Simulation summary

1. ordered MgS$_{0.5}$Te$_{0.5}$ (space group P3m1, No. 156): PBEsol B$_{0}$ 44 GPa
2. silver indium iodide AgInI$_{2}$ (space group I4/mcm, No. 140), +1% biaxial strain parallel to (110): HSE06@PBE calculated minimum vertical band gap 1.359 eV
3. ordered Cd$_{0.25}$Zn$_{0.75}$Te (space group Amm2, No. 38), +2.4% uniaxial deformation along [001], cell otherwise fixed: AM05 E(ε) − E(0) 3.588 meV atom⁻¹, stress along the uniaxial loading direction (positive for tension) 1.602 GPa
4. CsCl-type ScAl, +1.2% biaxial strain parallel to (001): r2SCAN volume 19.3 Å³/atom
5. lanthanum ruthenium aluminum oxide La$_{2}$RuAlO$_{6}$ (space group P4/mmm, No. 123): PBE (remark: doubtful: it includes the strain energy of another functional's geometry) formation energy per atom -2.58 eV/atom
6. manganese aluminum oxide Mn$_{2}$AlO$_{4}$ (space group Imma, No. 74): CHGNet 0.3.0 (machine-learned potential) minimum optical phonon frequency ω$_{min}$ at the Γ point (imaginary modes negative) -213.4 cm^-1
7. lead hafnium tin oxide Pb$_{2}$HfSnO$_{6}$ (space group Pmm2, No. 25): HSE03 calculated bandgap 3.28 eV
8. MnFe4 (space group I4/mmm), -2% biaxial strain in the (001) plane: MEAM (force field) E(ε) − E(0) 4.151 meV atom⁻¹, average in-plane stress (σ$_{xx}$ + σ$_{yy}$)/2 (tensile > 0) -3.026 GPa
9. Cu$_{3}$AsP$_{2}$Cl$_{2}$ (space group Fmm2, No. 42): PET-OMAD-S (machine-learned potential) (remark: without LO-TO splitting) highest optical phonon frequency at Γ 358 cm^-1
10. intermetallic Fe$_{4}$Pt (space group R$\bar{3}$m, No. 166): PBE formation energy per atom -0.07 eV/atom
11. ordered Zr$_{0.5}$Ti$_{0.5}$N (space group P4/mmm, No. 123): WC N(E) within ~0.2 eV of E$_{F}$ 0.405 states/eV per atom, ⟨v$_{F}$⟩ 7.489 10⁵ m/s
12. ordered Sc$_{0.75}$Ga$_{0.25}$N (space group Cmmm, No. 65): GW (G0W0 from PBE) calculated minimum vertical band gap 1.460 eV
13. KNaSbNbO$_{6}$ (space group F$\bar{4}$3m, No. 216), +3% biaxial strain parallel to (110): PET-OMAD-S (machine-learned potential) volume 12.9 Å³/atom
14. ordered MgBr$_{1.5}$I$_{0.5}$ (space group P$\bar{6}$m2, No. 187): TPSS m$_{e}$* 0.30 m0
15. In2GaAlS6 (space group P-6m2), at 1 GPa: HSE06@PBE calculated minimum vertical band gap 1.131 eV
16. dibismuth tritelluride (Bi$_{2}$Te$_{3}$), two-dimensional crystal: PBE calculated bandgap 0.93 eV